crystal  space group  theory  remark  formation energy [eV/atom]  measured
LaF3  P63/mmc  HSE06  doubtful: it includes the strain energy of another functional's geometry  -4.33  LaF3 (P-3c1): formation enthalpy = -405 kcal/mol (298 K)
ordered SnSe₁.₅Te₀.₅  P6̄m2, no. 187  r2SCAN+rVV10  -  -0.12  -
NiPt₆Ru  P4/mmm, no. 123  AM05  doubtful: it includes the strain energy of another functional's geometry  0.01  -
MoTiAs  P6̄2m, no. 189  MACE-MPA-0 (machine-learned potential)  -  -0.61  -